Calculated properties

r²SCAN+rVV10 run on Cs2WO4 (Pnma), (001) surface finished: IP = 5.7 eV
G₀W₀@r²SCAN run on ZnSr3Li3 (No. 44) finished: G0W0 electron lifetime at 2 eV = 2.38 fs, single-shot GW inelastic MFP of excited electrons at 2 eV = 0.9 nm, single-shot GW inelastic MFP of excited electrons at 5 eV = 0.2 nm, quasihole lifetime at 2 eV from one-shot GW = 1.6 fs, G0W0 hole inelastic mean free path at 2 eV = 0.7 nm
DFT (r2SCAN) run on LaCaGe2 (No. 38) finished: width of the photon-energy interval showing hyperbolic behaviour = 0.00 eV, C* = 1, CIELAB lightness = 71, a* (CIE 1976 L*a*b*) = 1, colour coordinate b* = 0.0, lowest plasma energy E_p over electric-field directions = 2.15 eV
DFT (r2SCAN) run on InY3S6 (No. 146) finished: largest eigenvalue of κ_lat (r2SCAN, phonon BTE, T = 300 K) = 3.19 W/m·K